Computed values

r²SCAN+rVV10 predicts that the band of the symmetric Si-Cl stretch of Cl bonded to Si (mixed with the skeletal bend at Si bonded to two Cl, O and Si; Si-Si stretch of Si bonded to three Cl and Si; the lower in wavenumber of 2 such; one mode per cell) at the reacting site after the step O-H* + Si2Cl6 → O-Si(SiCl3)Cl2* + HCl (SiCl3 = trichlorosilyl) on amorphous SiO2 with 4.1 OH per nm² (1.5 nm² cell) (remark: one small patch, and a learned potential made the glass; the product may have lower forms) has a mean length of the stretching bonds of 2.038 Å and a Cartesian force constant between the bond's two atoms (along the bond) of 15.6 eV/Å².